KAmW2O8 (space group C2/m); DFT-r2SCAN; Am spin moment magnitude (with SOC): 5.30 Bohr magnetons
LiFe(AsO4)(CO3) (space group P1); r2SCAN+U; As 4p orbital occupancy per atom: 1.2; As 4p-band center vs. VBM (occupied states): -4.70 eV; O 2p orbital occupancy per atom: 4.9; O 2p-band center vs. VBM (occupied states): -2.83 eV
hexagonal Sc$_{3}$C$_{2}$Br (space group P6$_{3}$/mmc, hexagonal); DFT-HSE06; calculated smallest direct band-gap energy E$_{g}$,dir: 1.37 eV; calculated SOC-corrected band gap: 1.28 eV
monoclinic C$_{2}$H$_{5}$Cl (space group P2$_{1}$/c, monoclinic); r2SCAN+rVV10; C46: 1.5 GPa
HfNi9Si2 (space group P4/mmm); DFT-r2SCAN; reflectance at 450 nm: 54 %; reflectance at 550 nm: 60 %; reflectance at 633 nm: 66 %; reflectance at 650 nm: 66 %
monoclinic MoGdO$_{5}$ (space group P2$_{1}$/c, monoclinic); DFT-r2SCAN; O 2p orbital occupancy per atom: 4.7; O 2p-band center vs. VBM (occupied states): -3.42 eV
MgRu3B4 (space group Cmcm); DFT-r2SCAN; avg. Bader charge (Mg): 1.65 e; avg. Bader charge (Ru): -0.30 e; avg. Bader charge (B): -0.19 e
monoclinic C$_{6}$H$_{12}$O$_{4}$ (space group P2/c, monoclinic); r2SCAN+rVV10; m$_{e}$*: 16.00 m₀
orthorhombic Ag$_{6}$ScLa$_{5}$ (space group Immm, orthorhombic); DFT-r2SCAN; avg. Bader charge (La): 1.28 e; avg. Bader charge (Sc): 1.53 e; avg. Bader charge (Ag): -1.32 e
orthorhombic SnFr$_{2}$O$_{3}$ (space group Cmcm, orthorhombic); DFT-r2SCAN; E$_{hull}$: 0.0 meV per atom; theoretical density: 7.51 g/cc; spin-orbit-corrected formation energy per atom: -1.678 eV per atom
orthorhombic Tl$_{3}$HBr$_{4}$ (space group Pmn2$_{1}$, orthorhombic); r2SCAN+rVV10; calculated smallest direct band-gap energy E$_{g}$,dir: 2.95 eV; calculated SOC-corrected band gap: 2.51 eV
tetragonal GaCd$_{2}$AgS$_{4}$ (space group I$\bar{4}$2m, tetragonal); DFT-r2SCAN; modulus of rigidity: 18.8 GPa; E: 51.3 GPa; Poisson's ratio: 0.37; theoretical density: 4.70 g/cc; inverse volume compressibility: 63.5 GPa; universal anisotropy: 1.1 [measured: GaCd2AgS4 (orthorhombic): density = 4.726 g/cm³ (from X-ray cell)]
orthorhombic ordered TiI1.5Br0.5 (space group Pmn2_1, no. 31); r2SCAN+U+rVV10; magnetic moment per atom: 0.0 μB per atom
orthorhombic BeIBr (space group Ima2, orthorhombic); r2SCAN+rVV10; m$_{e}$*: 0.78 m₀
MnAu2Cl8 (space group C2/c); r2SCAN+U+rVV10; Mn spin moment magnitude (with SOC): 4.49 Bohr magnetons
NaScGeTe3 (space group P21/m); r2SCAN+rVV10; E$_{hull}$: 48 meV per atom; cohesive energy E$_{c}$: 3.73 eV per atom; theoretical density: 4.90 g/cc; spin-orbit-corrected formation energy per atom: -0.908 eV per atom
β-pentalithium aluminate; DFT-HSE06; calculated band gap E$_{g}$: 6.8 eV
tetragonal ordered Mg$_{0.75}$Zn$_{0.25}$Pt$_{3}$ (space group P4/mmm, tetragonal); DFT-r2SCAN; closest Pt–Pt contact distance: 2.75 angstrom; closest Pt–Zn contact distance: 2.75 angstrom; closest Mg–Pt contact distance: 2.77 angstrom
triclinic C$_{38}$H$_{20}$N$_{4}$O$_{2}$ (space group P$\bar{1}$, triclinic); DFT-HSE06; calculated smallest direct band-gap energy E$_{g}$,dir: 1.31 eV; calculated SOC-corrected band gap: 1.29 eV
BaIrGa3 (space group Imma); DFT-r2SCAN; (ρλ)_max (worst transport axis): 51.5 ×10⁻¹⁶ Ω m²
tetragonal MnV$_{2}$Ti$_{2}$ (space group I4/mmm, tetragonal); DFT-r2SCAN; d ln M/d ln V: 3.64; inverse volume compressibility: 107 GPa
tetragonal ordered Sr$_{0.5}$Ca$_{0.5}$Mg (space group P4/mmm, tetragonal); DFT-r2SCAN; average volume per atom: 34 Å^3/atom
Sc12AgIn3 (space group P4/mmm); DFT-r2SCAN; saturation magnetic polarisation J$_{s}$: 0.19 T; DOS spin polarization at E$_{F}$: 63 %
orthorhombic UPa$_{2}$LiO$_{8}$ (space group F222, orthorhombic); DFT-r2SCAN; E$_{f}$: -3.6 eV per atom